Calculated properties

Formula; Space group; System; Method; Result
Li3NpPu2S6; C2/m, no. 12; -; r2SCAN; "closest Li–S contact distance 2.75 Å; closest Np–S contact distance 2.79 Å; closest Pu–S contact distance 2.79 Å"
GeIr5Ti6; C2/m, no. 12; 193Ir Mössbauer resonance; r2SCAN; average isomer shift relative to Ir metal 1.20 mm/s
SrCuPuSe3; Cmcm; -; r2SCAN+rVV10; calculated band gap 0.38 eV
BiCa2Ge3Pd4; P-4m2, no. 115; -; r2SCAN; D(E_F) 0.41 per eV per atom